DFT results

compound	system	theory	remark	EB(Mo 3d5/2) (EF = 0, calibrated to one experimental line) [eV]	molybdenum 3d5/2 core-electron binding energy shift (ΔCEBE) from the same level in the substrate [eV]	Mo 3d5/2 initial-state shift vs. the substrate line [eV]	core-hole screening contribution to the Mo 3d5/2 BE shift relative to the substrate signal [eV]
clean Mo(110) surface	surface Mo atom (bonded to 10 Mo, and to N and Si of the adsorbate; 0.1 Å above the adsorbate-free surface's top heavy atom; one of 2 alike) beside intact adsorbed SiH2(NEt2)2, coverage 0.65 per nm²	r2SCAN ΔSCF on r2SCAN+rVV10 geometries	its lab check passed, but had no case like this; at best metastable, as a reacted form is lower	227.84	-0.05	0.11	-0.16